{"formula": "RbK4AlO4", "sg": "Pmmn, no. 59", "xc": "r2SCAN meta-GGA", "volume per atom [Å3/atom]": 19}
{"formula": "CsLiMn2As2", "sg": "P4mm, no. 99", "xc": "r2SCAN+rVV10", "volume per atom [Å3/atom]": 25}
{"formula": "Rb2MgCl4", "sg": "I4/mmm, no. 139", "xc": "r2SCAN0", "ΔEf [eV atom⁻¹]": -2.3}
{"formula": "RbSrPt4", "sg": "Cmmm", "xc": "r2SCAN meta-GGA", "mass per unit volume [g/cm³]": 11.63, "DOS(EF) [per eV per atom]": 0.32}
{"formula": "RbCaYF6", "sg": "P-6", "xc": "HSE06 hybrid DFT", "net magnetic moment μ [μ_B/atom]": 0.0}
{"formula": "KNiCrF6", "sg": "F-43m, no. 216", "xc": "r2SCAN+U+rVV10 fit to orders", "magnon bandwidth W from a fit to the energies of magnetic configurations [meV]": 63, "Curie-Weiss temperature from energy mapping [K]": 138, "Dsw (energy-mapping method) [meV Å²]": 69}
{"formula": "CsRbNi2F6", "sg": "P4/mmm, no. 123", "xc": "r2SCAN+U", "mass per unit volume [g/cm³]": 5.29, "energy above the lowest-energy combination of other phases [meV/atom]": 29}
{"formula": "KPd2O3", "sg": "R-3m, no. 166", "xc": "r2SCAN+rVV10", "calculated lowest direct bandgap [eV]": 0.93}
{"formula": "MnO", "sg": "P321", "xc": "r2SCAN+U", "maximum local magnetic moment [μB]": 4.25, "spontaneous magnetization [T]": 0.00, "FM stabilisation energy against the most favourable competing order [meV per magnetic atom]": -214, "lab value": "MnO (Fm-3m): ordered moment = 5 μB (for Mn, neutron diffraction)"}
{"formula": "Mn3CoSb2", "sg": "R3m", "xc": "r2SCAN meta-GGA", "maximum local magnetic moment [μB]": 4.07, "spontaneous magnetization [T]": 0.66, "absolute spin polarisation at the Fermi level [%]": 63, "FM stabilisation energy against the most favourable competing order [meV per magnetic atom]": -93.7}
{"formula": "TlBiTe2", "sg": "R-3m", "xc": "HSEsol", "ΔEf [eV atom⁻¹]": -0.3}
{"formula": "Pd2SeCl2", "sg": "Imm2, no. 44", "xc": "HSE06 hybrid DFT", "calculated band gap [eV]": 0.0}